Simulation summary

TiNbCd8 (P4/m), on the lattice of TiNbAu8
functional: DFT (PBEsol)
mean distance to the nearest neighbour: 2.837 Å
mean distance from the Cd site to its 12 nearest neighbours: 2.871 Å

α-CsReO4 (I41/amd), at 6 GPa
functional: DFT (PBEsol)
remark: doubtful
mean distance to the nearest neighbour: 1.910 Å